Simulation summary

ordered Mg<sub>0.75</sub>Cd<sub>0.25</sub>Te in P-43m, cubic, substitutional Ag on the Mg site (AgMg), atomically ordered alloy | DD-RSH-CAM | r<sub>min</sub>(Ag–Te), charge state q = +1 2.77 Å | magnitude of the Ag displacement from its lattice site for defect charge +1 0.09 Å | r<sub>min</sub>(Ag–Te), charge state q = 0 2.79 Å | magnitude of the Ag displacement from its lattice site for defect charge 0 0.02 Å | r<sub>min</sub>(Ag–Te), charge state q = -1 2.82 Å | magnitude of the Ag displacement from its lattice site for defect charge -1 0.00 Å